First-principles data

Compound & Symmetry & Method & Result \\
\hline
YWN3 & Cmcm & r2SCAN & N a-axis RMS displacement at 298 K 0.071 Å; rms vibrational amplitude of N in the b direction at 298 K 0.087 Å; root-mean-square displacement of nitrogen along the c axis at 298 K 0.074 Å \\
Ga2 Mg2 S3 Te2 & P-3m1, No. 164 & r2SCAN+rVV10 & root-mean-square displacement of magnesium along the c axis at 298 K 0.120 Å; √⟨u_⊥c²⟩ of Mg at 298 K 0.124 Å; root-mean-square displacement of gallium along the c axis at 298 K 0.117 Å; √⟨u_⊥c²⟩ of Ga at 298 K 0.111 Å; root-mean-square displacement of tellurium along the c axis at 298 K 0.119 Å; √⟨u_⊥c²⟩ of Te at 298 K 0.105 Å \\
ordered Li2Sr0.5Ca0.5SiO4 & Pbcm, No. 57 & r2SCAN & Li a-axis RMS displacement at 298 K 0.097 Å; rms vibrational amplitude of Li in the b direction at 298 K 0.101 Å; root-mean-square displacement of lithium along the c axis at 298 K 0.098 Å; Sr a-axis RMS displacement at 298 K 0.074 Å; rms vibrational amplitude of Sr in the b direction at 298 K 0.080 Å; root-mean-square displacement of strontium along the c axis at 298 K 0.104 Å \\
Ge8 Ni5 Sc9 & Immm, No. 71 & r2SCAN & Sc a-axis RMS displacement at 298 K 0.082 Å; rms vibrational amplitude of Sc in the b direction at 298 K 0.082 Å; root-mean-square displacement of scandium along the c axis at 298 K 0.075 Å; Ni a-axis RMS displacement at 298 K 0.079 Å; rms vibrational amplitude of Ni in the b direction at 298 K 0.078 Å; root-mean-square displacement of nickel along the c axis at 298 K 0.111 Å \\
O9 Si3 Sr1 Ti1 & P-6c2, No. 188 & r2SCAN & root-mean-square displacement of strontium along the c axis at 298 K 0.127 Å; √⟨u_⊥c²⟩ of Sr at 298 K 0.101 Å; root-mean-square displacement of titanium along the c axis at 298 K 0.062 Å; √⟨u_⊥c²⟩ of Ti at 298 K 0.071 Å; root-mean-square displacement of silicon along the c axis at 298 K 0.069 Å; √⟨u_⊥c²⟩ of Si at 298 K 0.064 Å \\
Ba6ZnRu2O12 & C2/m & r2SCAN & Ru a-axis RMS displacement at 298 K 0.060 Å; rms vibrational amplitude of Ru in the b direction at 298 K 0.060 Å; root-mean-square displacement of ruthenium along the c axis at 298 K 0.062 Å; O a-axis RMS displacement at 298 K 0.093 Å; rms vibrational amplitude of O in the b direction at 298 K 0.093 Å; root-mean-square displacement of oxygen along the c axis at 298 K 0.088 Å \\
Al2S3 & I41/amd & r2SCAN & root-mean-square displacement of aluminum along the c axis at 298 K 0.085 Å; √⟨u_⊥c²⟩ of Al at 298 K 0.088 Å; root-mean-square displacement of sulfur along the c axis at 298 K 0.079 Å; √⟨u_⊥c²⟩ of S at 298 K 0.081 Å \\
Cr1 O6 Ti1 W1 & P4_2nm, No. 102 & r2SCAN+U & root-mean-square displacement of oxygen along the c axis at 298 K 0.064 Å; √⟨u_⊥c²⟩ of O at 298 K 0.071 Å \\
Sn2 Zr1 & Fddd, No. 70 & r2SCAN & Zr a-axis RMS displacement at 298 K 0.070 Å; rms vibrational amplitude of Zr in the b direction at 298 K 0.077 Å; root-mean-square displacement of zirconium along the c axis at 298 K 0.068 Å; Sn a-axis RMS displacement at 298 K 0.081 Å; rms vibrational amplitude of Sn in the b direction at 298 K 0.088 Å; root-mean-square displacement of tin along the c axis at 298 K 0.074 Å \\
Al4 B2 Co1 O10 & P2_1/c, No. 14 & r2SCAN+U & B a-axis RMS displacement at 298 K 0.059 Å; rms vibrational amplitude of B in the b direction at 298 K 0.052 Å; root-mean-square displacement of boron along the c axis at 298 K 0.059 Å; O a-axis RMS displacement at 298 K 0.061 Å; rms vibrational amplitude of O in the b direction at 298 K 0.058 Å; root-mean-square displacement of oxygen along the c axis at 298 K 0.059 Å \\
As1 La1 O1 Zn1 & R-3m, No. 166 & r2SCAN & root-mean-square displacement of lanthanum along the c axis at 298 K 0.072 Å; √⟨u_⊥c²⟩ of La at 298 K 0.072 Å; root-mean-square displacement of zinc along the c axis at 298 K 0.103 Å; √⟨u_⊥c²⟩ of Zn at 298 K 0.098 Å; root-mean-square displacement of arsenic along the c axis at 298 K 0.079 Å; √⟨u_⊥c²⟩ of As at 298 K 0.084 Å \\
Cr1 O6 Se1 Y1 & P-31c, No. 163 & r2SCAN+U & root-mean-square displacement of yttrium along the c axis at 298 K 0.059 Å; √⟨u_⊥c²⟩ of Y at 298 K 0.071 Å; root-mean-square displacement of chromium along the c axis at 298 K 0.068 Å; √⟨u_⊥c²⟩ of Cr at 298 K 0.053 Å; root-mean-square displacement of selenium along the c axis at 298 K 0.059 Å; √⟨u_⊥c²⟩ of Se at 298 K 0.051 Å \\
ordered Ba0.5Ca0.5TiO3 & Amm2, No. 38 & r2SCAN & Ba a-axis RMS displacement at 298 K 0.068 Å; rms vibrational amplitude of Ba in the b direction at 298 K 0.076 Å; root-mean-square displacement of barium along the c axis at 298 K 0.074 Å; Ca a-axis RMS displacement at 298 K 0.100 Å; rms vibrational amplitude of Ca in the b direction at 298 K 0.081 Å; root-mean-square displacement of calcium along the c axis at 298 K 0.094 Å \\
Bi1 O6 Pt1 Sb1 & P-31c, No. 163 & r2SCAN & root-mean-square displacement of bismuth along the c axis at 298 K 0.074 Å; √⟨u_⊥c²⟩ of Bi at 298 K 0.076 Å; root-mean-square displacement of platinum along the c axis at 298 K 0.067 Å; √⟨u_⊥c²⟩ of Pt at 298 K 0.053 Å; root-mean-square displacement of antimony along the c axis at 298 K 0.072 Å; √⟨u_⊥c²⟩ of Sb at 298 K 0.056 Å \\
D022 TaPd3 & I4/mmm & r2SCAN & root-mean-square displacement of tantalum along the c axis at 298 K 0.062 Å; √⟨u_⊥c²⟩ of Ta at 298 K 0.061 Å; root-mean-square displacement of palladium along the c axis at 298 K 0.065 Å; √⟨u_⊥c²⟩ of Pd at 298 K 0.063 Å \\
Ba1 O6 Te1 Ti1 & P-31c, No. 163 & r2SCAN & root-mean-square displacement of barium along the c axis at 298 K 0.080 Å; √⟨u_⊥c²⟩ of Ba at 298 K 0.108 Å; root-mean-square displacement of titanium along the c axis at 298 K 0.106 Å; √⟨u_⊥c²⟩ of Ti at 298 K 0.073 Å; root-mean-square displacement of tellurium along the c axis at 298 K 0.081 Å; √⟨u_⊥c²⟩ of Te at 298 K 0.069 Å \\
C1 F2 O3 Pb2 & Pbcn, No. 60 & r2SCAN & Pb a-axis RMS displacement at 298 K 0.112 Å; rms vibrational amplitude of Pb in the b direction at 298 K 0.109 Å; root-mean-square displacement of lead along the c axis at 298 K 0.114 Å; C a-axis RMS displacement at 298 K 0.121 Å; rms vibrational amplitude of C in the b direction at 298 K 0.102 Å; root-mean-square displacement of carbon along the c axis at 298 K 0.114 Å \\
MnSc2ZrS6 & R3 & r2SCAN & root-mean-square displacement of sulfur along the c axis at 298 K 0.096 Å; √⟨u_⊥c²⟩ of S at 298 K 0.091 Å \\
BaCo2(PO4)2 & R-3 & r2SCAN+U & root-mean-square displacement of oxygen along the c axis at 298 K 0.096 Å; √⟨u_⊥c²⟩ of O at 298 K 0.082 Å \\
CaZnSi2N4 & I-4 & r2SCAN & root-mean-square displacement of calcium along the c axis at 298 K 0.118 Å; √⟨u_⊥c²⟩ of Ca at 298 K 0.066 Å; root-mean-square displacement of zinc along the c axis at 298 K 0.085 Å; √⟨u_⊥c²⟩ of Zn at 298 K 0.081 Å; root-mean-square displacement of silicon along the c axis at 298 K 0.061 Å; √⟨u_⊥c²⟩ of Si at 298 K 0.056 Å \\
SrHf(BO3)2 & R-3 & r2SCAN & root-mean-square displacement of strontium along the c axis at 298 K 0.086 Å; √⟨u_⊥c²⟩ of Sr at 298 K 0.097 Å; root-mean-square displacement of hafnium along the c axis at 298 K 0.078 Å; √⟨u_⊥c²⟩ of Hf at 298 K 0.063 Å; root-mean-square displacement of boron along the c axis at 298 K 0.087 Å; √⟨u_⊥c²⟩ of B at 298 K 0.073 Å \\
Br1 F6 O2 Sb1 & P2/c, No. 13 & r2SCAN+rVV10 & O a-axis RMS displacement at 298 K 0.202 Å; rms vibrational amplitude of O in the b direction at 298 K 0.173 Å; root-mean-square displacement of oxygen along the c axis at 298 K 0.190 Å; F a-axis RMS displacement at 298 K 0.170 Å; rms vibrational amplitude of F in the b direction at 298 K 0.176 Å; root-mean-square displacement of fluorine along the c axis at 298 K 0.179 Å \\
Ca1 Ge4 O12 Y2 & Cmme, No. 67 & r2SCAN & Ge a-axis RMS displacement at 298 K 0.067 Å; rms vibrational amplitude of Ge in the b direction at 298 K 0.070 Å; root-mean-square displacement of germanium along the c axis at 298 K 0.066 Å; O a-axis RMS displacement at 298 K 0.087 Å; rms vibrational amplitude of O in the b direction at 298 K 0.089 Å; root-mean-square displacement of oxygen along the c axis at 298 K 0.086 Å \\
barium hydride & Pnma, No. 62 & r2SCAN & Ba a-axis RMS displacement at 298 K 0.111 Å; rms vibrational amplitude of Ba in the b direction at 298 K 0.105 Å; root-mean-square displacement of barium along the c axis at 298 K 0.108 Å; H a-axis RMS displacement at 298 K 0.186 Å; rms vibrational amplitude of H in the b direction at 298 K 0.181 Å; root-mean-square displacement of hydrogen along the c axis at 298 K 0.182 Å \\
α-zirconium oxide phosphate & - & r2SCAN & Zr a-axis RMS displacement at 298 K 0.065 Å; rms vibrational amplitude of Zr in the b direction at 298 K 0.065 Å; root-mean-square displacement of zirconium along the c axis at 298 K 0.070 Å; P a-axis RMS displacement at 298 K 0.072 Å; rms vibrational amplitude of P in the b direction at 298 K 0.064 Å; root-mean-square displacement of phosphorus along the c axis at 298 K 0.069 Å \\
Cu1 S3 Ta1 & Pnma, No. 62 & r2SCAN & S a-axis RMS displacement at 298 K 0.091 Å; rms vibrational amplitude of S in the b direction at 298 K 0.084 Å; root-mean-square displacement of sulfur along the c axis at 298 K 0.090 Å \\
SrCr2O4 & Pmmn & r2SCAN+U & O a-axis RMS displacement at 298 K 0.070 Å; rms vibrational amplitude of O in the b direction at 298 K 0.072 Å; root-mean-square displacement of oxygen along the c axis at 298 K 0.067 Å \\
Be1 Hg1 Se2 & Pna2_1, No. 33 & r2SCAN & Se a-axis RMS displacement at 298 K 0.103 Å; rms vibrational amplitude of Se in the b direction at 298 K 0.099 Å; root-mean-square displacement of selenium along the c axis at 298 K 0.098 Å \\
B5 Be6 Cs1 Na2 O15 & C2, No. 5 & r2SCAN & Be a-axis RMS displacement at 298 K 0.092 Å; rms vibrational amplitude of Be in the b direction at 298 K 0.081 Å; root-mean-square displacement of beryllium along the c axis at 298 K 0.081 Å; B a-axis RMS displacement at 298 K 0.089 Å; rms vibrational amplitude of B in the b direction at 298 K 0.087 Å; root-mean-square displacement of boron along the c axis at 298 K 0.083 Å \\
GdAl3(BO3)4 & R32 & r2SCAN & root-mean-square displacement of gadolinium along the c axis at 298 K 0.071 Å; √⟨u_⊥c²⟩ of Gd at 298 K 0.072 Å; root-mean-square displacement of aluminum along the c axis at 298 K 0.061 Å; √⟨u_⊥c²⟩ of Al at 298 K 0.058 Å; root-mean-square displacement of boron along the c axis at 298 K 0.071 Å; √⟨u_⊥c²⟩ of B at 298 K 0.059 Å \\
Au1 Co1 S2 & R-3m, No. 166 & r2SCAN & root-mean-square displacement of cobalt along the c axis at 298 K 0.062 Å; √⟨u_⊥c²⟩ of Co at 298 K 0.063 Å; root-mean-square displacement of gold along the c axis at 298 K 0.066 Å; √⟨u_⊥c²⟩ of Au at 298 K 0.129 Å; root-mean-square displacement of sulfur along the c axis at 298 K 0.065 Å; √⟨u_⊥c²⟩ of S at 298 K 0.072 Å \\
Cr1 Mn2 O24 P6 V3 & P1, No. 1 & r2SCAN+U & V a-axis RMS displacement at 298 K 0.064 Å; rms vibrational amplitude of V in the b direction at 298 K 0.064 Å; root-mean-square displacement of vanadium along the c axis at 298 K 0.063 Å; P a-axis RMS displacement at 298 K 0.066 Å; rms vibrational amplitude of P in the b direction at 298 K 0.065 Å; root-mean-square displacement of phosphorus along the c axis at 298 K 0.065 Å \\